Rb8Na16TaSb7Se32 in I-42m by HSEsol => energy of formation -0.91 eV/atom
IrFe2Si in F-43m, cubic by r2SCAN => energy of formation -0.37 eV/atom
AgHoTeS in P3m1, trigonal by r2SCAN+rVV10 => energy of formation -1.29 eV/atom
Mn2CuO5 in C2/c, monoclinic by r2SCAN+U+rVV10 => energy of formation -1.51 eV/atom
Ga12CrDy4 in Im-3m, cubic by r2SCAN => energy of formation -0.56 eV/atom
IrMgO4 in P21/c, monoclinic by PBEsol => energy of formation -1.37 eV/atom
willemite-type zinc orthogermanate by r2SCANh => energy of formation -1.77 eV/atom
InLu3N2 in P63/mmc, hexagonal by r2SCAN => energy of formation -1.52 eV/atom
Ta2HfN in P4/nmm, tetragonal by r2SCAN => energy of formation -0.93 eV/atom
K2ZnGeO4 in Pca21 by HSE06 => energy of formation -1.76 eV/atom
InNb3 in Pm-3n, cubic by r2SCAN => energy of formation -0.05 eV/atom
TiScB4 in P6/mmm, hexagonal by r2SCAN => energy of formation -1.01 eV/atom
NaAlPo2 in Ibam, no spin by r2SCAN+rVV10 => energy of formation -0.58 eV/atom
Zr4BN3 in R-3m, rhombohedral by r2SCAN => energy of formation -1.60 eV/atom
MnSb2Se4 in R-3m, rhombohedral by r2SCAN+rVV10 => energy of formation -0.45 eV/atom
SnCa15Ge16O48 in Cm, monoclinic by r2SCANh => energy of formation -2.40 eV/atom
Cd2PdLa in Cmcm, orthorhombic by r2SCAN => energy of formation -0.64 eV/atom
Ca4MnO5 in C2/m by r2SCAN+U => energy of formation -3.01 eV/atom
Fe3Co in P4/mmm by r2SCAN+rVV10 => energy of formation -0.13 eV/atom
Ga2Fe3Ge4 in Cmcm, orthorhombic by r2SCAN => energy of formation 0.09 eV/atom
Ti4CN2 in Cmcm by r2SCAN+rVV10 => energy of formation -1.48 eV/atom
Nb6Zr30C30N in P2/m, monoclinic, NSP calculation by r2SCAN => energy of formation -0.92 eV/atom
Zn4Pd in I4/m, tetragonal by r2SCAN => energy of formation -0.30 eV/atom
HgZn15Ga8O16N8 in P1 by B3LYP => energy of formation -1.20 eV/atom